Compound & System & Theory & Remark & Result \\
\hline
amorphous SiO₂ bearing 4.1 fluorine atoms per square nanometer & surface O atom (bonded to Si, and to C of the adsorbate; 1.7 Å below the adsorbate-free surface's top heavy atom) beside reacted CF2 (inserted into a surface Si-O bond), adsorption density 0.69 nm⁻² & r2SCAN+rVV10 & one small patch, and a learned potential made the glass; the surface is metastable, as it has a lower form; other products may be lower & bond length O-Si 1.62 Å; bond length O-C (to the adsorbate) 1.35 Å \\
Si(100)(2×1) with 0.5 ML OH and 0.5 ML H paired on each dimer, with OH confined to one side of the row & surface O atom (bonded to Si, and to Al of the adsorbate; 0.1 Å below the adsorbate-free surface's top heavy atom) beside reacted Al(NMe2)3 (turned into C6H19AlN3 (with H from the slab, on O)), adsorption density 0.85 nm⁻² & r2SCAN+rVV10 & the surface is metastable, as it has a lower form; other products may be lower & bond length O-Si 1.61 Å; bond length O-Al (to the adsorbate) 1.72 Å \\